First-principles data

1. La2PdGa2 in C2/m: r2SCAN interband ε2 (3 eV) 11, interband ε2 (5 eV) 7.4
2. Zr3PtC in Cmcm: r2SCAN width of hyperbolic range 0.00 eV, mean interband ε2 from 800 to 2500 nm 39